crystal  symmetry  case  method  remark  result
TaN(001)/monoclinic HfO2(001)/TaN(001)  -  Ta atom (bonded to 5 N at 2.08 to 2.75 Å and 1 Cl at 2.48 Å; bonded to the added Cl; in the electrode's outer plane) at Cl on O's site (2.2 Å into the monoclinic HfO2(001) from the electrode's outer plane) in a stack  LAK ΔSCF on r²SCAN geometries  atoms' shifts narrowly missed their lab check; one small model of the interface; the stack has a lower, rebuilt form  change in the same atom's Ta 4f binding energy on introducing the defect -0.14 eV
ordered Hf0.5Zr0.5O2  Pc  silicon-tantalum pair (SiHf–TaHf), polar orthorhombic phase, Hf and Zr in alternate (001) planes, charge +1, atom: Ta with 7 O at 1.91 to 2.29 Å, part of the defect  HSE06 ΔSCF on r²SCAN geometries  such values missed their lab check, which had only other elements; the frozen core may make Ta's shifts 10 to 20% too large  Ta 4f binding energy minus that of tantalum substituting for hafnium in charge state +1 -0.35 eV
a-Al2O3 between two TaN(001) contacts (4.8 extra O/nm²)  -  Ta atom (bonded to 5 N at 2.05 to 2.18 Å; 2.2 Å from the defect's centre; in the electrode's outer plane) at an O vacancy (2.0 Å into the amorphous Al2O3 from the electrode's outer plane) in a stack  r²SCAN ΔSCF  atoms' shifts narrowly missed their lab check; one small model of the interface; the stack has a lower, rebuilt form; includes a wider rearrangement of the stack  change in the same atom's Ta 4f binding energy on introducing the defect -0.28 eV